| Crystal | Symmetry | observed | Theory | Bulk modulus K [GPa] |
|---|---|---|---|---|
| Cd6SSeTe4 | P3m1, no. 156 | - | MACE-MPA-0 (machine-learned potential) | 36 |
| L21 VNi2Al | - | - | GGA-PBEsol | 199 |
| Sr2WTiO6 | C2/m, no. 12 | - | SevenNet-l3i5 (machine-learned potential) | 150 |
| Cr6GaP | Pm-3 | - | GGA-PBEsol | 260 |
| Fe7Al | I4/mmm, no. 139 | - | GGA-PBEsol | 166 |
| Cd2GaBiO6 | R3, no. 146 | - | GGA-PBEsol | 145 |
| NiAgAu2In2 | P3m1, no. 156 | - | HSE | 100 |
| MgCdY6Zn4 | P4/mmm, no. 123 | - | GGA-PBEsol | 60 |
| ZnPd2In | Fm-3m, no. 225 | - | WC | 154 |
| palladium (Pd) | - | bulk modulus 189 GPa (fcc) | GGA-PBEsol | 205 |
| AuZn5 | P4/mmm, no. 123 | - | PET-MAD-S 1.6 (machine-learned potential) | 82 |
| WCo4NiSi9 | R3m, no. 160 | - | MACE-MPA-0 (machine-learned potential) | 183 |
| SiP2O6F2 | P-3, no. 147 | - | SevenNet-0+D3(BJ) (machine-learned potential) | 25 |
| In4NP2As | P3m1 | - | MACE-MPA-0 (machine-learned potential) | 64 |
| Ti5TaSb2 | P-4m2 | - | MACE-MPA-0 (machine-learned potential) | 146 |
| Pb5GeSn4 | R3m, no. 160 | - | PET-MAD-S 1.6 (machine-learned potential) | 38 |